First-principles data

- trigonal Ti$_{3}$Pt$_{2}$NiGe$_{3}$ (space group P3m1, no. 156), neutral vacant germanium site (next to 4 Pt), 36-atom cell: r²SCAN mean outward NN displacement Δr around the defect 0.017 Å, largest displacement of a host atom 0.039 Å
- monoclinic LaAgGeTe$_{3}$ (space group P2$_{1}$/m, no. 11), neutral vacant tellurium site (next to 1 Ag, 2 Ge and 3 La), 24-atom cell: r²SCAN mean outward NN displacement Δr around the defect -0.269 Å, largest displacement of a host atom 1.147 Å
- hexagonal FrLuO$_{2}$ (space group P6$_{3}$/mmc, no. 194), neutral vacant lutetium site, 32-atom cell: r²SCAN (remark: doubtful: the cell's symmetry or starting geometry may have kept it from a lower structure) mean outward NN displacement Δr around the defect 0.319 Å, largest displacement of a host atom 0.323 Å
- LaBSiO5 (space group P31), neutral O vacancy (site 1 of 5), 24-atom cell: HSE06 mean outward NN displacement Δr around the defect -0.214 Å, largest displacement of a host atom 0.267 Å
- tetragonal CrMn$_{2}$Pt (space group P4/mmm, no. 123), neutral vacant platinum site, 32-atom cell: r²SCAN mean outward NN displacement Δr around the defect 0.021 Å, largest displacement of a host atom 0.047 Å
- La8SiSb5 (space group I-4), neutral Si-on-Sb antisite (site 1 of 2), 28-atom cell: r²SCAN mean outward NN displacement Δr around the defect -0.104 Å, largest displacement of a host atom 0.146 Å
- Hf3Rh2NiGa2Al (space group Cm), neutral Hf vacancy (site 2 of 2), 27-atom cell: r²SCAN mean outward NN displacement Δr around the defect -0.061 Å, largest displacement of a host atom 0.290 Å
- Sr3Mg4Y (space group P4/mmm), neutral Sr-on-Y antisite, 32-atom cell: r²SCAN mean outward NN displacement Δr around the defect 0.156 Å, largest displacement of a host atom 0.156 Å
- cubic CuSn$_{2}$S$_{4}$ (space group Fd$\bar{3}$m, no. 227), neutral vacant sulfur site, 28-atom cell: r²SCAN (remark: doubtful: the result may have an error that comes from the set-up or the analysis) mean outward NN displacement Δr around the defect 0.496 Å
- trigonal Sn$_{6}$GeSi$_{5}$ (space group P3m1, no. 156), neutral vacant tin site (site 3 of 6), 36-atom cell: r²SCAN mean outward NN displacement Δr around the defect -0.541 Å, largest displacement of a host atom 0.622 Å
- trigonal SnSi$_{15}$ (space group P3m1, no. 156), neutral vacant silicon site (site 9 of 15), 64-atom cell: r²SCAN (remark: doubtful: the cells may differ in a second way, such as a distortion that only some of them made, so their differences needn't come from the stated change) mean outward NN displacement Δr around the defect 0.056 Å, largest displacement of a host atom 0.287 Å
- trigonal Si$_{3}$GeSn$_{2}$ (space group P3m1, no. 156), neutral vacant silicon site (site 6 of 6), 36-atom cell: r²SCAN mean outward NN displacement Δr around the defect -0.575 Å, largest displacement of a host atom 2.070 Å
- monoclinic HfZr$_{2}$TaSe$_{8}$ (space group C2/m, no. 12), neutral vacant selenium site (site 2 of 4), 24-atom cell: r²SCAN+D3(BJ) mean outward NN displacement Δr around the defect 0.015 Å, largest displacement of a host atom 0.021 Å
- cubic HfTiMn$_{4}$ (space group F$\bar{4}$3m, no. 216), neutral manganese antisite on the hafnium site, 24-atom cell: r²SCAN (remark: doubtful) mean outward NN displacement Δr around the defect -0.053 Å, largest displacement of a host atom 0.066 Å
- orthorhombic SnGe$_{11}$ (space group Pmm2, no. 25), neutral tin antisite on the germanium site (site 5 of 7), 24-atom cell: r²SCAN mean outward NN displacement Δr around the defect 0.124 Å, largest displacement of a host atom 0.135 Å
- tetragonal MnPd$_{2}$Ga (space group P4/mmm, no. 123), neutral gallium antisite on the palladium site, 32-atom cell: PBEsol mean outward NN displacement Δr around the defect -0.003 Å, largest displacement of a host atom 0.104 Å
- tetragonal Sc$_{5}$Pd$_{4}$Zn (space group P4/mmm, no. 123), neutral vacant palladium site (site 2 of 2), 40-atom cell: r²SCAN mean outward NN displacement Δr around the defect -0.040 Å, largest displacement of a host atom 0.145 Å
- rhombohedral SrMgNiGa (space group R3m, no. 160), neutral gallium antisite on the nickel site, 32-atom cell: r²SCAN mean outward NN displacement Δr around the defect 0.114 Å, largest displacement of a host atom 0.180 Å
- cubic Nb$_{6}$PdGa (space group Pm$\bar{3}$, no. 200), neutral palladium antisite on the gallium site, 32-atom cell: r²SCAN mean outward NN displacement Δr around the defect 0.041 Å, largest displacement of a host atom 0.060 Å
- orthorhombic La$_{2}$Ir$_{3}$CuAl$_{4}$ (space group C222, no. 21), neutral copper antisite on the aluminum site (site 1 of 3), 30-atom cell: r²SCAN mean outward NN displacement Δr around the defect 0.035 Å, largest displacement of a host atom 0.038 Å
- PtGaSi (space group P4/nmm), neutral Pt-on-Si antisite, 24-atom cell: r²SCAN mean outward NN displacement Δr around the defect 0.143 Å, largest displacement of a host atom 0.143 Å
- K2FeO6I (space group Fm-3m), neutral Fe vacancy, 40-atom cell: r²SCAN (remark: not the ground state) mean outward NN displacement Δr around the defect 0.078 Å, largest displacement of a host atom 0.078 Å
- Cd2Sn2PSb3 (space group C2), neutral Sn vacancy, 32-atom cell: PBEsol mean outward NN displacement Δr around the defect -0.689 Å, largest displacement of a host atom 2.356 Å
- hexagonal W$_{2}$MoSe$_{2}$Te$_{4}$ (space group P$\bar{6}$m2, no. 187), neutral selenium antisite on the tellurium site (site 1 of 2), 36-atom cell: r²SCAN+rVV10 mean outward NN displacement Δr around the defect -0.048 Å, largest displacement of a host atom 0.048 Å